DFT results

| Compound | Space group | Case | Theory | Remark | Result |
|---|---|---|---|---|---|
| gaseous FeCpH(CO)⁺ | - | rearranged, cation of: carbonyl(cyclopentadienyl)hydridoiron | ωB97M-V//ωB97X-D3(BJ) | - | ground-state spin multiplicity (2S + 1) 4 |
| atomic Cl adsorbed on α-cristobalite SiO2(101) with 4.9 NH2 per nm² | - | coverage 0.61 per nm² | HSE06-D3//r2SCAN+rVV10 | not checked against measurements; the surface is metastable, as it has a lower form | energy of adsorption, negative when adsorption is favorable -0.82 eV; adsorption energy referenced to half a gas-phase Cl2 molecule 0.50 eV |
| MgO (magnesium oxide) | - | vacancy on the Mg sublattice, 1E20 defects/cc, defect charge -2, free-carrier scattering off | HSE06 (partly with r2SCAN force constants) + T-matrix and Boltzmann transport | the same calculation in r2SCAN missed its lab check on dopants that give free carriers; the defect's scattering is probably a little low; the change in the bonds probably reaches beyond the atoms calculated; a lower structure may have been missed; this charge state may not be the stable one | mean phonon-defect scattering rate τ⁻¹ at a frequency of 2 THz 0.41 ns⁻¹; mean phonon-defect scattering rate τ⁻¹ at a frequency of 3 THz 2.0 ns⁻¹; mean phonon-defect scattering rate τ⁻¹ at a frequency of 4 THz 6.8 ns⁻¹; mean phonon-defect scattering rate τ⁻¹ at a frequency of 6 THz 54 ns⁻¹; mean phonon-defect scattering rate τ⁻¹ at a frequency of 8 THz 140 ns⁻¹; mean phonon-defect scattering rate τ⁻¹ at a frequency of 12 THz 190 ns⁻¹ |
| amorphous Al2O3 with 7.2 OH per 100 Å² of surface | - | CF3C2H4SH adsorbed, 1.11 nm² surface unit cell, gas-phase pressure of 10 Pa | transition-state theory on r2SCAN+rVV10 | not checked against measurements; one patch of a glass that a learned potential made; the slab has a lower form | common logarithm of the fraction of sites occupied by the intact molecule at equilibrium at 250 °C, disregarding reactions -5.4 |
| amorphous HfO2 with 6.7 OH per 100 Å² of surface | - | reaction O-[C4H12NSi]* + HfCpCl3 → O-Hf(C5H5)Cl2* + [C4H12NSi]Cl (HfCpCl3 = trichloro(cyclopentadienyl)hafnium) at a full inhibitor layer of bis(dimethylamino)dimethylsilane (bound by SiMe2(NMe2)2 + H* → SiC4H12N* + C2H7N; 1.7 per nm²), 1.19 nm² supercell | r2SCAN+rVV10 | not checked against measurements; one patch of a glass that a learned potential made | ΔE, separated reactants → adsorbed products 0.36 eV; ΔE_rxn (separated reactants → separated products) 0.33 eV |
| fluorinated monoclinic HfO2(-111), with 18.3 F per nm² | - | reaction Hf(CO)* + CO(g) → Hf(CO)2* at a top Hf atom (originally bonded to already come out onto the surface, 6.3 Å from its site, and has 6 F), in a rebuilt form of the surface, 1.31 nm² cell | rev-vdW-DF2//r2SCAN+rVV10 | not checked against measurements; a state may be metastable; the surface has many rebuilt forms, and lower ones may exist; the surface is metastable, as it has a lower form | reaction energy of the ligand's uptake -0.51 eV |
| wz-AlN:Mg,Sn with 12.5% Mg and 12.5% Sn as percentages of all cation sites | - | no applied stress, one SQS realization with cell contents Al36Mg6Sn6N48 | HSE06 on r2SCAN+rVV10 geometries | this method missed its lab check | calculated energy gap (counting any defect levels) 2.85 eV |
| gaseous SiMe2(iBu) | - | name: isobutyldimethylsilicon | binary-encounter-Bethe (BEB) theory on Hartree-Fock orbitals with an ωB97M-V threshold | not checked against measurements | peak value of the total electron ionisation cross-section Q_ion 20.1 Å²; energy of the electron-impact ionisation cross-section maximum 70 eV |
| a-InGaZnO4 at a low density of 5.53 g/cm³ | - | O atom (neighbours Zn at 1.93 Å (which has 4 O), In at 2.05 Å (4 O), In at 2.21 Å (5 O), In at 2.59 Å (5 O); 3.42 Å from the defect) at an O vacancy holding one H (charge +1; as H on metal; the missing O was bonded to 2 In and 1 Ga; nearest metals In at 2.1 Å, In at 2.2 Å, Ga at 2.9 Å, Zn at 3.8 Å and Zn at 4.1 Å) | LAK ΔSCF on r2SCAN geometries | not checked against measurements; a learned potential made the glass; without the cell's charged background, about 0.2 eV higher per unit of positive charge | O 1s BE shift vs. mean O BE of the defect-free film -0.36 eV |
| bare Mo(110) | - | pyridine adsorbed, 1.12 nm² cell | RPBE//r2SCAN+rVV10 | not checked against measurements | E_ads of the molecule (negative = bound) -1.28 eV |
| adsorbed PF3 on the Al-terminated (100) surface of RuAl at a preadsorbed Al coverage of 7.4 atoms nm⁻² | - | surface cell area 1.07 nm² | RPBE//rev-vdW-DF2 | the same calculation in rev-vdW-DF2 missed its lab check on clean surfaces | E_ad (negative = bound) -0.07 eV |
| B3 AlP | - | Ge(Al), charge state +1, free-carrier scattering neglected | r2SCAN + T-matrix and Boltzmann transport | this method missed its lab check on dopants that give free carriers; the defect's scattering is probably a little low | defect concentration n_d that lowers κ_L by 10% at 300 K 1.3e+19 per cm³; defect concentration n_d that lowers κ_L by 50% at 300 K 1.8e+20 per cm³ |
| isolated slab with 6 metal-atom layers built from bulk antipolar Pbca ZrO2 in the (100) orientation | - | indexing cell: 10.1 × 5.3 × 5.1 Å, adsorbate: O (as peroxide), coverage per face: 2 O per 27 Å² cell | HSE06 on r2SCAN+rVV10 geometries | not checked against measurements; the k-mesh can miss a band edge | E_ea relative to the bulk conduction-band edge (mean of both sides) 4.88 eV |
| Nb | Im-3m | hop of a single Ru impurity into an adjacent Nb vacancy, d = 2.86 Å, Δ(x, y, z) = (0.5, 0.5, 0.5) in fractional coordinates | RPBE | not checked against measurements | forward hop barrier 1.19 eV |
| transition state of the gas-phase oxidative addition Rh(acac) + NH3 → RhH(acac)(NH2) | - | triplet path; acac: acetylacetonate | ωB97X-D3(BJ) | - | breaking N–H bond length 1.54 Å; Mayer bond index of the breaking N···H bond 0.37; bond-forming Rh···N distance 1.94 Å; forming-bond Rh-N Mayer BO 0.83; bond-forming Rh···H distance 1.59 Å; forming-bond Rh-H Mayer BO 0.68 |
| gas-phase dissociative electron attachment e⁻ + AlCpCl → AlCl + Cp⁻ | - | - | PBE0-D3(BJ)//ωB97X-D3(BJ) | not checked against measurements | reaction threshold energy from thermochemistry at 0 K 0.01 eV |
| CF4 adsorbate on the clean (111) surface of iridium | - | molecular adsorption, coverage 0.98 nm⁻² | r2SCAN+rVV10 | - | nearest nonbonded approach of adsorbate F to surface Ir 3.30 Å; largest change in carbon-fluorine bond length on adsorption 0.002 Å |
| amorphous TiO2 with 4.1 OH per nm² | - | reaction [C5H5N]H* + Hf(NMe2)4 → [C5H5N]Hf(NMe2)3* + HNMe2 (Hf(NMe2)4 = tetrakis(dimethylamido)hafnium) at a full inhibitor layer of pyridine (bound by pyridine + H* → C5H6N*; 1.4 per nm²), less one molecule per cell,, 1.46 nm² cell | HSE06-D3(BJ)//r2SCAN+rVV10 | not checked against measurements; a higher saddle may lie on the way; from a constrained structure, not a true saddle; one patch of a glass that a learned potential made | TS energy relative to separated reactants -1.14 eV; activation energy from the adsorbed state 1.24 eV |
| an O vacancy with added N near the interface of amorphous SiO2 on amorphous InGaZnO4 (model 2) | - | 0.5 Å into the amorphous InGaZnO4 from interface 2 | HSE06 | one site in one model | net spin magnetic moment in charge state +1 0.00 μB; shortest bond length of the N atom, to O, charge state +1 1.483 Å; IAO partial charge on N (charge state +1) -0.70 e |
| LaCu2 intermetallic | P6/mmm | - | PBEsol + Boltzmann transport with electron-phonon scattering | the same calculation in r2SCAN missed its lab check | phonon-limited electrical resistivity along a at 295 K 15.0 μΩ cm; phonon-limited electrical resistivity along c at 295 K 26.1 μΩ cm; 295 K lattice-scattering resistivity ρ_ph (harmonic mean over the three principal axes) 17.5 μΩ cm; electron mean free path λ at 295 K, from the ρλ product and the phonon-limited resistivity 6.25 nm |
| elementary step CH3N(CH)CH* → CH3NCH* + CH* on RhAl(110) with mixed Al/Rh termination | - | - | RPBE//rev-vdW-DF2 | not checked against measurements | reaction energy with each species adsorbed separately 0.03 eV |
| bare Si(100) in the p(2×2) buckled-dimer reconstruction | - | O atom (bonded to C, and to Si of the surface) of intact adsorbed acetylacetone (enol), 0.85 nm⁻² coverage | HSE06 ΔSCF on r2SCAN+rVV10 geometries | not checked against measurements; at best metastable, as a reacted form is lower | O 1s CLS w.r.t. the C-bound O site of gas-phase H(acac) -0.32 eV |
| cyclic adsorbate cyclo[CCHCHCHCHCH] on a Rh(211) slab | - | - | rev-vdW-DF2 | - | Bader net charge Q_ads -0.32 e; ΔΦ upon adsorption (1 adsorbate per 1.07 nm²) -0.73 eV; upper end of the adsorbate's harmonic vibrational spectrum 3090 cm-1 |
| W (110), bare | - | reaction [C2H3O2]* + HfCp2Me2 → Me* + [C2H3O2]Hf(C5H5)2Me* (HfCp2Me2 = bis(cyclopentadienyl)dimethylhafnium) at a full inhibitor layer of acetic acid (bound by AcOH → C2H3O2* + ½ H2; 7.4 per nm²), less one molecule per cell,, 1.48 nm² supercell | optB88-vdW//r2SCAN+rVV10 | not checked against measurements; from a constrained structure, not a true saddle | TS energy relative to separated reactants 3.45 eV; activation energy from the adsorbed state 4.06 eV |
| cleavage of the SiBrI–F bond in gas-phase SiFBrI | - | - | PBE0-D3(BJ)//ωB97X-D3(BJ) | not checked against measurements | bond strength (BDE, 0 K) 4.66 eV |
| In-Ga-Zn oxide (amorphous, 3:1:1 metal atomic ratio) | - | O atom (neighbours Ga at 1.84 Å (which has 5 O), In at 2.08 Å (6 O), In at 2.14 Å (6 O)), quenched sample no. 1, free of defects | r2SCAN ΔSCF | not checked against measurements; a learned potential made the glass | O 1s BE shift vs. mean O BE of the defect-free film -0.27 eV |
| gas-phase dissociative electron attachment e⁻ + Zn(SMe)2 → Zn(SMe)⁻ + SMe | - | - | ωB97M-V//ωB97X-D3(BJ) | not checked against measurements | reaction threshold energy from thermochemistry at 0 K 1.61 eV |
| reaction TaCpN(CO)* → TaCpN* + CO* on N-terminated ε-TaN(10-11) | - | - | harmonic transition-state theory on RPBE//rev-vdW-DF2 | - | log10(k_f/s⁻¹) at 200 °C 6.7; log10(k_f/s⁻¹) at 300 °C 7.8; log10(k_f/s⁻¹) at 400 °C 8.6; log₁₀(k_−1/s⁻¹), reverse step, per site with θ = 1 for each reacting adsorbate, T = 300 °C 9.8 |
| Ru(chd) adsorbed on Ru(0001) precovered with 7.5 CO per nm² | - | 1.59 nm² cell, chd: 1,3-cyclohexadiene | r2SCAN+rVV10//rev-vdW-DF2 | the same calculation in rev-vdW-DF2 missed its lab check on clean surfaces | formation energy, ΔE_form, using solid Ru, CH4 gas and H2 gas as references 6.37 eV |
| the aqueous cleavage of the Si-N bond of Si(NH2)3-NHSi(CH3)3 (a cluster model of SiCN) by HF2⁻ | - | 3 further explicit waters, etchant at 1 mol/L, associative path | PBE0-D3(BJ)/SMD//B3LYP-D4 | this method missed its lab check; in ωB97M-V/SMD it lies below a neighboring minimum, so is no barrier from that side | G_rel of the 2nd TS (H transfer, 25 °C, reference: reactants at infinite separation) 16.2 kJ mol⁻¹ |
| amorphous In-Ga-Zn oxide (In:Ga:Zn = 1:4:1) | - | H atom (neighbours Ga at 1.62 Å (which has 3 O), Ga at 2.15 Å (2 O); nearest O at 2.58 and 2.76 Å) at an O vacancy holding one H (charge -1; as H on metal; the missing O was bonded to 3 Ga; nearest metals Ga at 1.8 Å, Ga at 2.2 Å, Ga at 2.4 Å, Ga at 2.8 Å and Zn at 3.2 Å) | HSE06 on r2SCAN geometries | such values missed their lab check, which had only other elements; a learned potential made the glass; it may ionize in a larger cell; metals trap two of the electrons, and in HSE06 such forms are almost never as stable as charge +1 | C_Q(²H) 0.060 MHz; quadrupolar asymmetry parameter η_Q 0.28 |
| a (001) superlattice of rutile TiO2 and HfO2 | - | 1 and 1 cation planes in turn, stress-free, space group Cmm2, the ideal rutile cell's axes a ≤ b | PBEsol on r2SCAN+rVV10 geometries | not checked against measurements | average Born effective charge of Hf along the a axis 6.05 e; average Born dynamical charge of Hf along b 6.05 e; mean hafnium Born dynamical charge along c 6.20 e; average Born effective charge of Ti along the a axis 5.34 e; average Born dynamical charge of Ti along b 5.34 e; mean titanium Born dynamical charge along c 6.05 e |